DFT results

DFT (PBE) run on Nb2S3Se3 (Pm) finished: ρ_calc = 4.91 g/cm3, energy above the lowest-energy combination of other phases = 53 meV atom⁻¹, cohesive energy = 4.60 eV per atom, density of states at the Fermi level = 0.30 per eV per atom
r2SCAN meta-GGA run on LiNbWO6 (lithium niobium tungsten oxide) (R3) finished: ρ_calc = 5.98 g/cm3, energy above the lowest-energy combination of other phases = 19 meV atom⁻¹, cohesive energy = 6.24 eV per atom
r2SCAN+rVV10 run on zirconium diiodide (P6_3/mmc) finished: ρ_calc = 6.19 g/cm3, energy above the lowest-energy combination of other phases = 22 meV atom⁻¹, cohesive energy = 3.99 eV per atom
r2SCAN+rVV10 run on gratonite As4Pb9S15 finished: ρ_calc = 6.17 g/cm3, cohesive energy = 3.58 eV per atom; vs lab value: density 6.18 g/cm³ (gratonite, rhombohedral, calculated from X-ray cell)
DFT (PBEsol) run on TlAlMo2O8 (P-3m1) finished: ρ_calc = 4.66 g/cm3
DFT (PBEsol) run on Ni2P (Fm-3m) finished: ρ_calc = 7.07 g/cm3, density of states at the Fermi level = 0.78 per eV per atom; vs lab value: Ni2P (hexagonal, P-62m): density 7.33 g/cm³
r2SCAN meta-GGA run on MgZnSn2O6 (magnesium zinc tin oxide) (R3) finished: ρ_calc = 6.28 g/cm3, energy above the lowest-energy combination of other phases = 26 meV atom⁻¹, cohesive energy = 4.70 eV per atom
r2SCAN+rVV10 run on Hg9O2 (C2/m) finished: ρ_calc = 12.90 g/cm3, energy above the lowest-energy combination of other phases = 45 meV atom⁻¹, cohesive energy = 1.25 eV per atom, density of states at the Fermi level = 0.18 per eV per atom
r2SCAN+rVV10 run on YBiBr6 (R3) finished: ρ_calc = 4.66 g/cm3, energy above the lowest-energy combination of other phases = -1 meV atom⁻¹, cohesive energy = 3.45 eV per atom
r2SCAN meta-GGA run on Mg4Tl3Ge4 (magnesium thallium germanide) (C2/m) finished: ρ_calc = 6.49 g/cm3, energy above the lowest-energy combination of other phases = 263 meV atom⁻¹, cohesive energy = 2.53 eV per atom, density of states at the Fermi level = 0.35 per eV per atom
r2SCAN meta-GGA run on B2 CoTi finished: ρ_calc = 6.65 g/cm3, cohesive energy = 5.11 eV per atom, density of states at the Fermi level = 0.577 per eV per atom
r2SCAN meta-GGA run on lithium zinc vanadate (Cmcm) finished: ρ_calc = 4.15 g/cm3, energy above the lowest-energy combination of other phases = 23 meV atom⁻¹, cohesive energy = 5.03 eV per atom; vs lab value: LiZnVO4 (spinel, Fd-3m): density 4.34 g/cm³ (high-pressure spinel form, X-ray density)
r2SCAN meta-GGA run on Ru5B7 (ruthenium boride) (P-6m2) finished: ρ_calc = 8.49 g/cm3, energy above the lowest-energy combination of other phases = 2 meV atom⁻¹, cohesive energy = 6.59 eV per atom, density of states at the Fermi level = 0.20 per eV per atom
r2SCAN+rVV10 run on AsTeY (P4/nmm) finished: ρ_calc = 6.48 g/cm3, energy above the lowest-energy combination of other phases = 47 meV atom⁻¹, cohesive energy = 4.65 eV per atom, density of states at the Fermi level = 0.32 per eV per atom
r2SCAN meta-GGA run on LuGaAl2 intermetallic (P4/mmm) finished: ρ_calc = 6.95 g/cm3, energy above the lowest-energy combination of other phases = 5 meV atom⁻¹, cohesive energy = 4.05 eV per atom, density of states at the Fermi level = 0.32 per eV per atom
r2SCAN+rVV10 run on mercury(I) oxide (P3_121) finished: ρ_calc = 12.37 g/cm3, energy above the lowest-energy combination of other phases = 8 meV atom⁻¹, cohesive energy = 1.74 eV per atom
r2SCAN meta-GGA run on Ba2AlTaO6 (Fm-3m) finished: ρ_calc = 7.58 g/cm3, energy above the lowest-energy combination of other phases = 0 meV atom⁻¹, cohesive energy = 6.57 eV per atom
DFT (PBEsol) run on ClCsF2Pb (P3m1) finished: ρ_calc = 5.41 g/cm3
r2SCAN meta-GGA run on PmTmMg2 intermetallic (Fm-3m) finished: ρ_calc = 5.45 g/cm3, energy above the lowest-energy combination of other phases = 4 meV atom⁻¹, density of states at the Fermi level = 1.11 per eV per atom
r2SCAN meta-GGA run on B2HfO6Sr (R-3) finished: ρ_calc = 5.25 g/cm3, energy above the lowest-energy combination of other phases = -14 meV atom⁻¹, cohesive energy = 6.96 eV per atom
r2SCAN+rVV10 run on ThSeS (Pnma) finished: ρ_calc = 8.03 g/cm3, energy above the lowest-energy combination of other phases = -67 meV atom⁻¹, cohesive energy = 6.29 eV per atom
r2SCAN+rVV10 run on Sc2InN (P63/mmc) finished: ρ_calc = 5.35 g/cm3, energy above the lowest-energy combination of other phases = 42 meV atom⁻¹, cohesive energy = 5.34 eV per atom, density of states at the Fermi level = 0.54 per eV per atom
DFT (PBEsol) run on ZrPtP (zirconium platinum phosphide) (P-6m2) finished: ρ_calc = 10.59 g/cm3, density of states at the Fermi level = 0.57 per eV per atom
r2SCAN meta-GGA run on CaIn2Pb2 intermetallic (C2/m) finished: ρ_calc = 7.95 g/cm3, cohesive energy = 2.77 eV per atom, density of states at the Fermi level = 0.423 per eV per atom